First-principles data

1. SmCoGa<sub>4</sub> (Cmcm, orthorhombic): r2SCAN bulk modulus B 96 GPa
2. Y<sub>6</sub>CoBi<sub>2</sub> (P-62m, hexagonal), no spin: r2SCAN bulk modulus B 60 GPa
3. V<sub>3</sub>SiC<sub>2</sub> (P6<sub>3</sub>/mmc, hexagonal): PBEsol bulk modulus B 241 GPa
4. NaGaP (C2/m, monoclinic): r²SCAN+rVV10 bulk modulus B 39 GPa
5. CuAl35As36 (P-3m1): r2SCAN bulk modulus B 93 GPa
6. Ni<sub>2</sub>ZnSb (Fm-3m, cubic): r2SCAN bulk modulus B 147 GPa
7. Mn3WO6 (R-3): r²SCAN+rVV10 bulk modulus B 142 GPa
8. Rb2Ca6Si4O15 (P2/c): r2SCAN bulk modulus B 95 GPa